Computed values

1. Y2Mg2NiCuBi4 (R3m, #160), (01-18) surface: the study of adsorption in HSE06 (starting from r2SCAN's structures) (remark: on one of two sides that nearly tie) HSE06-calculated hydrogen adsorption energy ΔE_H -0.12 eV
2. Sr2Bi3O6 (Imm2), (010) surface, slab: large: the study of adsorption in HSE06 (starting from r2SCAN's structures) HSE06-calculated hydrogen adsorption energy ΔE_H -0.67 eV
3. PbAs2O6 (C2/c, #15), (110) surface: the study of adsorption in HSE06 (starting from r2SCAN's structures) HSE06-calculated hydrogen adsorption energy ΔE_H 0.61 eV
4. potassium barium copper sulfide KBaCu4S4 (Cmmm, #65), (131) surface: the study of adsorption in HSE06 (starting from r2SCAN's structures) HSE06-calculated hydrogen adsorption energy ΔE_H -0.27 eV, E_ads of CH3 (HSE06) 0.67 eV, HSE06 adsorption energy difference E_ads(H) − E_ads(CH3) -0.93 eV